{"formula": "alpha-gallium nitride", "case": "Ge_Ga–F_N, net spin 0 μB at charge +3 and 1 μB at charge +2", "xc": "HSE06 + one-dimensional multiphonon theory", "remark": "one charge is never the lowest (negative U); the pair isn't bound at some charges; one vibration describes it poorly; from an extrapolated curve; near or past the s-wave limit, so it only shows fast capture; such values missed their lab check badly, and real capture can be far faster", "direct multiphonon electron capture cross-section at 300 K, charge state +3 [cm²]": 4.5e-12, "direct multiphonon electron capture cross-section at 150 K, charge state +3 [cm²]": 1.1e-11, "direct multiphonon electron capture cross-section at 450 K, charge state +3 [cm²]": 2.6e-12, "electron capture coefficient C_n at 300 K by direct multiphonon capture, initial charge state +3 [cm³/s]": 0.00012, "thermal activation energy of σ_n near 300 K, electron capture at q = +3 [eV]": -0.03}